DFT results

crystal	space group	system	method	remark	result
ZnInAsTe	R3m	electrons in the conduction band	r2SCAN+SOC	The undoped crystal's own electrons and holes change the coefficient by 10 μV/K or more up to 10¹⁸ per cm³ at 900 K, and the second set's often at heavier doping and lower temperature too. Those values hang on the gap, and on giving electrons and holes the same relaxation time. r2SCAN usually makes a gap too narrow. HSE06 gives these bands a gap of 0.81 eV	Seebeck coefficient at 600 K and a carrier concentration of 1e+18 cm⁻³ -230 μV K⁻¹; Seebeck coefficient at 600 K and a carrier concentration of 1e+19 cm⁻³ -92 μV K⁻¹
Sr3As4	Fdd2	-	HSE06+SOC	-	S_undoped(600 K) with DOS scattering -869 μV K⁻¹; S_undoped(900 K) with DOS scattering -570 μV K⁻¹
Mg6Bi2AsN	Fm-3m	electrons	r2SCAN+SOC	The undoped crystal's own electrons and holes change the coefficient by 10 μV/K or more up to 10¹⁸ per cm³ at 900 K, and the second set's often at heavier doping and lower temperature too. Those values hang on the gap, and on giving electrons and holes the same relaxation time. r2SCAN usually makes a gap too narrow. HSE06 gives these bands a gap of 0.39 eV	largest ratio of power factor to scattering time at 300 K 9.4 ×10¹⁰ W/(m K² s); largest ratio of power factor to scattering time at 600 K 31 ×10¹⁰ W/(m K² s); largest ratio of power factor to scattering time at 900 K 58 ×10¹⁰ W/(m K² s)
Ca2TaN3	Cmc2_1	-	DFT (r2SCAN)	-	spontaneous electric polarisation (Ps) 55.4 μC/cm²; upper bound on the polarization switching barrier 50.0 meV atom⁻¹; upper bound to the double-well depth of the polar distortion 50.0 meV atom⁻¹; ideal polarisation reversal field (upper limit) 14.7 MV/cm; energy difference ΔE (non-polar reference minus polar structure) 50.0 meV atom⁻¹
Ag2Sc2GeO6	C2/m	600 K	DFT (r2SCAN)	-	50% quantile of the κL-weighted phonon frequency distribution for a 100 nm grain size 116 cm-1; 90% quantile of the κL-weighted phonon frequency distribution for a 100 nm grain size 272 cm-1
trigonal KLiSO4	-	-	DFT (r2SCAN)	-	elastic tensor component C11 50.0 GPa; elastic tensor component C12 38.8 GPa; elastic tensor component C13 24.3 GPa; elastic tensor component C33 84.4 GPa; elastic tensor component C44 23.3 GPa; elastic tensor component C15 6.1 GPa
Tl2CdSnTe4	I-42m	-	r2SCAN+rVV10	-	formation enthalpy -0.38 eV/atom
CsKSiSeS2	C2/m	-	r2SCAN+rVV10	-	√⟨u²⟩ per Cartesian component for Cs at 0 K 0.051 angstrom; √⟨u²⟩ per Cartesian component for K at 0 K 0.070 angstrom; √⟨u²⟩ per Cartesian component for Si at 0 K 0.053 angstrom; √⟨u²⟩ per Cartesian component for Se at 0 K 0.054 angstrom; √⟨u²⟩ per Cartesian component for S at 0 K 0.061 angstrom
SbAsTe3	Pnma	-	r2SCAN+rVV10	-	ω_max 197 cm-1; average phonon wavenumber 99 cm-1; Debye temp. (from avg. phonon frequency) 190 K; largest phonon band gap 0 cm-1; zero-point energy 18.5 meV atom⁻¹; cv at 298 K 0.210 kJ/(kg K)
Ba3Se2S	P-3m1	-	r2SCAN+rVV10	-	√⟨u_c²⟩ of Ba at 298 K 0.101 angstrom; rms vibrational amplitude of barium in a direction perpendicular to c at 298 K 0.099 angstrom; √⟨u_c²⟩ of Se at 298 K 0.104 angstrom; rms vibrational amplitude of selenium in a direction perpendicular to c at 298 K 0.103 angstrom; √⟨u_c²⟩ of S at 298 K 0.107 angstrom; rms vibrational amplitude of sulfur in a direction perpendicular to c at 298 K 0.104 angstrom
TiP2S6	R3	-	r2SCAN+rVV10 and r2SCAN	signs depend on the cell's orientation	piezoelectric modulus e11 0.00 C m⁻²; piezoelectric modulus e14 0.05 C m⁻²; piezoelectric modulus e15 0.04 C m⁻²; piezoelectric modulus e22 0.03 C m⁻²; piezoelectric modulus e31 -0.01 C m⁻²; piezoelectric modulus e33 0.01 C m⁻²
BaAgAlF6	P312	free holes	r2SCAN+SOC	The holes are so heavy that they may hop rather than move in bands, which the calculation assumes	largest ratio of power factor to scattering time at 300 K 2.6 ×10¹⁰ W/(m K² s); largest ratio of power factor to scattering time at 600 K 2.0 ×10¹⁰ W/(m K² s); largest ratio of power factor to scattering time at 900 K 1.6 ×10¹⁰ W/(m K² s)
Ba2SnS4	Ama2	-	r2SCAN+rVV10 and r2SCAN	-	piezoelectric stress coefficient e33 maximized over crystal orientation 0.37 C m⁻²; maximum longitudinal piezoelectric strain coefficient 12.2 pC/N; largest shear piezoelectric strain coefficient 25.2 pC/N; magnitude of dh 1.8 pC/N; maximum longitudinal g coefficient 122 mV m/N; highest thickness coupling coefficient k_t² 2.6 %
NiPtIrO6	P-31c	-	r2SCAN+U	-	mean on-site interatomic force constant (IFC) for Ni 130 N/m; mean on-site interatomic force constant (IFC) for Pt 656 N/m; mean on-site interatomic force constant (IFC) for Ir 652 N/m; mean on-site interatomic force constant (IFC) for O 242 N/m
Ba3SiS5	I4/mcm	electrons in the conduction band	HSE06+SOC	-	Seebeck coefficient at 300 K and a carrier concentration of 1e+18 cm⁻³ -529 μV K⁻¹; Seebeck coefficient at 300 K and a carrier concentration of 1e+19 cm⁻³ -333 μV K⁻¹; Seebeck coefficient at 300 K and a carrier concentration of 1e+20 cm⁻³ -154 μV K⁻¹; Seebeck coefficient at 300 K and a carrier concentration of 1e+21 cm⁻³ -64 μV K⁻¹
Li2La2Si3	Cmcm	electrons in the conduction band	r2SCAN+SOC	The undoped crystal's own electrons and holes change the coefficient by 10 μV/K or more up to 10²⁰ per cm³ at 300 K, up to 10²¹ at 600 K and up to 10²¹ at 900 K, and the second set's often at heavier doping and lower temperature too. Those values hang on the overlap, and on giving electrons and holes the same relaxation time. r2SCAN can close a real gap. HSE06 gives these bands no gap	largest ratio of power factor to scattering time at 300 K 7.5 ×10¹⁰ W/(m K² s); largest ratio of power factor to scattering time at 600 K 12 ×10¹⁰ W/(m K² s); largest ratio of power factor to scattering time at 900 K 9.9 ×10¹⁰ W/(m K² s)